Simulation summary

r2SCAN+rVV10 with HSE06 band edges gives orthorhombic Si2N2O(110)/tetragonal MgGeAs2(101) a valence band offset of the film with respect to the substrate of -2.59 eV and a conduction band offset of the film with respect to the substrate of 2.55 eV.
DFT-HSE06 gives tetragonal CuInTe2(110)/cubic GaSb(110) a valence band offset of the film with respect to the substrate of -0.33 eV.
r2SCAN+rVV10 with HSE06 band edges predicts that P212121 BaSiO3(001) on I-42d AgAlTe2(110) has a valence band offset of the film with respect to the substrate of -2.80 eV and a conduction band offset of the film with respect to the substrate of 1.70 eV.
r2SCAN+rVV10 with HSE06 band edges predicts that I-42d CaGeN2(110) on R-3m GeSb2Te4(0001) has a valence band offset of the film with respect to the substrate of -0.68 eV.
r2SCAN+rVV10 with HSE06 band edges predicts that tetragonal InGaSb2(001) [zincblende (100)]/tetragonal PtS(110) has a valence band offset of the film with respect to the substrate of 0.76 eV and a conduction band offset of the film with respect to the substrate of -0.69 eV.
r2SCAN+rVV10 with dielectric-dependent hybrid r2SCAN band edges predicts that F-43m ZnSe(110) on I-42d CuInS2(110) has a valence band offset of the film with respect to the substrate of -0.71 eV.
r2SCAN+rVV10 with HSE06 band edges gives P-3m1 CaMg2As2(0001) on Fd-3m La2Zr2O7(110) a valence band offset of the film with respect to the substrate of 3.59 eV and a conduction band offset of the film with respect to the substrate of -0.12 eV.
r2SCAN+rVV10 with HSE06 band edges predicts that cubic ZnTe(100)/cubic GaSb(100), coincidence cell 2 has a valence band offset of the film with respect to the substrate of -0.51 eV. In experiments on the interface of GaSb with ZnTe, the valence band offset is 0.34 eV (GaSb's edge is the higher, (110) face, crystalline ZnTe on GaSb(110), photoemission).
r2SCAN+rVV10 with HSE06 band edges gives cubic ZrO2(110)/rhombohedral Cr2O3(01-12) a valence band offset of the film with respect to the substrate of -0.45 eV and a conduction band offset of the film with respect to the substrate of 0.00 eV.
r2SCAN+rVV10 with HSE06 band edges predicts that cubic BAs(110)/cubic CaF2(111) has a valence band offset of the film with respect to the substrate of 6.17 eV and a conduction band offset of the film with respect to the substrate of -1.57 eV.
r2SCAN+rVV10 with HSE06 band edges gives P-3m1 SrZn2As2(0001) on P-3m1 ZrS2(0001) a valence band offset of the film with respect to the substrate of 1.46 eV and a conduction band offset of the film with respect to the substrate of 0.88 eV.
r2SCAN+rVV10 with HSE06 band edges predicts that monoclinic As2Te3(201)/tetragonal AlInP2(100) [zincblende (110)] has a valence band offset of the film with respect to the substrate of 0.52 eV and a conduction band offset of the film with respect to the substrate of -1.00 eV.